Calculated properties

NaBSiS4 (I-4); DFT (PBEsol); directionally averaged hole effective mass (harmonic mean) 0.701 m₀; G_VRH 17.87 GPa; Hill Young's modulus E_H 47.18 GPa; C11 81.85 GPa; C12 25.14 GPa
monoclinic Lu2C3N6 (C2/m); DFT (r2SCAN) (remark: doubtful); directionally averaged hole effective mass (harmonic mean) 1.433 m₀
tetragonal Sr3CaS3O (P4/mmm); SG4; directionally averaged hole effective mass (harmonic mean) 0.930 m₀; G_VRH 38.77 GPa; Hill Young's modulus E_H 95.24 GPa; ω_max(Γ) of the simulation cell 269.1 1/cm; polycrystalline Poisson's ratio ν (Hill average) 0.228; speed of sound (longitudinal, polycrystalline) 5.517 km/s
ZnCd3Sb4P4 (P1); DFT (r2SCAN); directionally averaged hole effective mass (harmonic mean) 0.180 m₀; ω_max(Γ) of the simulation cell 421.4 1/cm; alloy formation enthalpy from the C2 parent compounds CdSbP and ZnSbP 0.220 meV/atom